* (0001) face of bare titanium, ordered monolayer of the carboxylic acid C7H6O2 (R-COOH → RCOO* + ½ H2, R = phenyl): r2SCAN+rVV10 on rev-vdW-DF2 geometries (remark: this kind of calculation missed its lab check; r2SCAN+rVV10's magnetism here may be an artefact; at one density or more, a carboxylate has bent over, and binds through its carbon too; at one density or more, without spin, though the layer may be magnetic) surface coverage that minimizes the energy per molecule (out of 3.37, 3.85 and 4.49) 3.37 molecules/nm²
* (110) face of bare tantalum, ordered monolayer of the sulfonic acid C8H18O3S (R-SO3H → RSO3* + ½ H2, R = octyl): rev-vdW-DF2 (remark: this kind of calculation missed its lab check) surface coverage that minimizes the energy per molecule (out of 3.72, 4.35 and 5.21) 4.35 molecules/nm²
* bare rutile SnO2(110), ordered monolayer of the carboxylic acid C12H24O3 (R-COOH → RCOO* + H*, R = 11-hydroxyundecyl, H* on a surface anion): optB88-vdW on rev-vdW-DF2 geometries (remark: this kind of calculation missed its lab check; sensitive to the slab's thickness; at one density or more, not every molecule is bonded to the surface; at one density or more, protons moved, so the layer isn't quite the equation's product) surface coverage that minimizes the energy per molecule (out of 2.33, 3.11 and 4.66) 2.33 molecules/nm²
* (111) face of bare aluminum, ordered monolayer of C6H6O (R-OH → RO* + ½ H2, R = phenyl): r2SCAN+rVV10 on rev-vdW-DF2 geometries (remark: this kind of calculation missed its lab check) surface coverage that minimizes the energy per molecule (out of 3.63, 4.15 and 4.84) 4.84 molecules/nm²